Within DFT-PBEsol, Mn2FeAl3 (No. 123) (+2% biaxial strain in the (001) plane, other dimensions held) is found to have a density of states within about 0.4 eV of the Fermi level of 0.899 states/eV per atom, a largest spin moment on one atom of 2.132 μB, a magnetocrystalline anisotropy (positive for an easy axis) of 0.083 meV/atom, a magnetocrystalline anisotropy per volume (positive for an easy axis) of 1.049 MJ/m³, an orbital moment of the most magnetic element of 0.044 μB and a mean in-plane stress, positive in tension of 6.858 GPa.
NbCo3Ge2 (No. 194) was studied in DFT (r2SCAN), where its reflectance at 589 nm equals 56.04 %, its refractive index at 589 nm equals 4.564, its extinction coefficient at 589 nm equals 3.251, its refractive index at 193 nm equals 2.256 and its extinction coefficient at 193 nm equals 2.196.
Within BEEF-vdW, CrTa2Se4 (C2/m) (on the lattice of HfTa2Se4) is found to have a density of states within about 0.2 eV of the Fermi level of 0.527 states/eV per atom, a spin polarisation near the Fermi level of 44.43 % and a largest spin moment on one atom of 3.490 μB.
Within WC, Mg2HgS2Te (No. 8) is found to have an electron effective mass of 0.16 electron masses.
Within DFT-PBEsol, Ag6AsPS8 (No. 6) (on the lattice of Ag6AsPSe8) is found to have an electron effective mass of 0.14 electron masses.
Hf3MoCo2Ge3 (No. 38) was studied in DFT-PBEsol, where its bulk modulus equals 186 GPa.
MgGa6Al (No. 123) was studied in hybrid DFT (HSE06), where its volume equals 17.9 Å³ per atom.
Within SOGGA, Sr2MnNbO6 (No. 87) (remark: doubtful: it relaxed to a cell whose proportions differ from the given one's by over 8%) is found to have a magnetic moment of 0.20 μB per atom.